Computed values

At the r²SCAN level, arsenic-site phosphorus (P_As) in tetragonal AsCu2O4 [#141] (substitution level 1/4) shows a substitution energy of -3.56 eV.
According to r2SCAN+D4, the (11-20) surface plane of hexagonal ClHOSr [#186] (film thickness 6.2 Å) has an electron affinity of 1.26 eV.
According to GGA-PBEsol, iron-site tungsten (W_Fe) in L12 FePd3 [#221] (substitution level 1/8) has a substitution energy of 0.00 eV.
According to GGA-PBEsol, a (110) film of CrRh4 (about 13 Å thick ({210} on the underlying cubic axes), with Ir for the outermost Rh) has a net moment of 0.22 μB per atom.
At the r²SCAN level, neutral interstitial titanium (Ti_i) in trigonal CTi2 [#164] (27-atom host supercell, Ti-rich regime) shows a defect formation energy of 3.94 eV.
According to HSE06, calcium-site tantalum (Ta_Ca) (4-fold site) in triclinic Ca5Pd2 [#2] (substitution level 1/20) has a substitution energy of 2.58 eV.
According to GGA-PBEsol, tetragonal ordered PbS0.6Se0.4 [#139] has an elastic constant C44 of 18.68 GPa, a Poisson's ratio (Hill average) of 0.266, a longitudinal speed of sound in a polycrystal of 3.528 km/s, a transverse speed of sound in a polycrystal of 1.992 km/s and an elastic Debye temperature of 220.4 K.
At the AM05 level, a neutral copper-on-phosphorus antisite (Cu_P) in monoclinic CuO7P2Zn [#5] (periodic cell with 33 atoms) shows a net spin moment of the cell of 2.931 μB and a largest spin moment on one atom of 0.716 μB.